Simulation summary

r2SCAN+rVV10 predicts that BeCO3(101) (space group I4_1/acd, no. 142) has a semilocal ionization energy of 9.04 eV and a depth of the conduction band minimum below the vacuum level in semilocal DFT of 2.41 eV.
r2SCAN+rVV10 gives Bi3Ga5O12 (space group R3c, no. 161) an equilibrium morphology flatness of 1.
HSE06 gives Hf2SnO5 (space group P2_1/c, no. 14) a calculated min. direct gap of 3.39 eV, a calculated E_g (with SOC) of 3.13 eV, a ρ_calc of 8.75 g/cm^3 and an E_compound − E_competing phases of 28 meV/atom.
r2SCAN predicts that the (100) surface of Sc2CoRhGe2 (space group P21/m) has a specific surface energy of 1.80 J/m2.
r2SCAN gives Nd2Os3B5 (space group C2, no. 5) a V/N of 14.3 Å³/atom.
r2SCAN predicts that Ti8CN2(100) (space group C2/m, no. 12) has a specific surface energy of 2.05 J/m2.
r2SCAN gives NbMnCo2(331) (space group Fm-3m, no. 225) a specific surface energy of 2.82 J/m2.
r2SCAN gives Mn3Nb8O16 (space group Pmna, no. 53) a bulk modulus K of 134 GPa.
r2SCAN gives Pt7Zn(110) (space group Fm-3m, no. 225) a specific surface energy of 1.90 J/m2.
r2SCAN predicts that Zn2PtO4(310) (space group Cmm2, no. 35) (remark: may be polar) has a specific surface energy of 1.51 J/m2.
r2SCAN gives CsNiCuP2 (space group I-4m2) a surface energy γ of the lowest-energy face in its most stable termination of 0.35 J/m2.
r2SCAN predicts that Mg32TeSe25S6(20-21) (space group P-6m2, no. 187) has a specific surface energy of 0.64 J/m2.